Simulation summary

We ran PBEsol on transgranular (lattice) diffusion of Ni in fcc Rh (remark: the same calculation in r2SCAN missed its lab check) and found that its energy difference between substitutional Ni and the most stable state of Ni there is 0.00 eV and its energy of the Ni–vacancy complex on Rh sites above the most stable Ni configuration there is 2.03 eV. We ran r²SCAN on Ni diffusion along the coincidence interface of Rh(111) with β-Si3N4(0001) (matched at 25:3 surface cells, rotated by 30°, Si3N4 strained by 2% and 2%) (remark: this method missed its lab check; an idealized interface) and found that its energy difference between substitutional Ni and the most stable state of Ni there is 0.00 eV, its energy of the Ni–vacancy complex on Rh sites above the most stable Ni configuration there is 0.69 eV and its energy of the Ni interstitial/interstitialcy relative to the lowest-energy Ni configuration there is 0.69 eV.